DFT results

Task: estimate the r2SCAN result for HfZrO (space group P-31m).
Answer: bulk modulus 177 GPa

Q: What does r2SCAN+rVV10 give for RbSb₂Se₄ (space group P1̄, no. 2)?
A: The bulk modulus is 22 GPa.

Task: estimate the r2SCAN+rVV10 result for ordered ZnTe₀.₅Se₀.₅ (space group P3m1, no. 156).
Answer: bulk modulus 58 GPa

Task: estimate the r2SCAN result for Sr₂ScRuO₆ (space group C2/m, no. 12).
Answer: bulk modulus 166 GPa

Q: What does r2SCAN give for Fe₃Ni (space group Cmmm, no. 65)?
A: The bulk modulus is 182 GPa.

Task: estimate the r2SCAN result for LaYS₃ (space group P2₁/m, no. 11).
Answer: bulk modulus 77 GPa

Task: estimate the r2SCAN result for Ca₇Cu₁₆MnS₁₆ (space group P3̄m1, no. 164).
Answer: bulk modulus 85 GPa

Q: What does r2SCAN give for Ca₂Rh₂As (space group C2/c, no. 15)?
A: The bulk modulus is 81 GPa.

Q: What does r2SCAN give for Ca₂Zn₁₅Ga₂ (space group R3̄m, no. 166)?
A: The bulk modulus is 79 GPa.

Q: What does r2SCAN+rVV10 give for ZnMnTe₂ (space group R3m, no. 160)?
A: The bulk modulus is 47 GPa.

Task: estimate the r2SCAN result for Sc₃O₄Br (space group Pmmn, no. 59).
Answer: bulk modulus 48 GPa

Task: estimate the r2SCAN+rVV10 result for ordered Hg₀.₂Zn₀.₈Te₀.₂Se₀.₈ (space group I4̄m2, no. 119).
Answer: bulk modulus 61 GPa

Task: estimate the r2SCAN result for SrAg₅ (space group P6/mmm, no. 191).
Answer: bulk modulus 70 GPa

Task: estimate the r2SCAN+rVV10 result for BaS₂ (space group I4/mcm, no. 140).
Answer: bulk modulus 49 GPa

Task: estimate the r2SCAN result for PbZr₂TiO₈ (space group P2, no. 3).
Answer: bulk modulus 155 GPa

Q: What does r2SCAN+rVV10 give for TbMgGa (space group P6̄2m, no. 189)?
A: The bulk modulus is 66 GPa.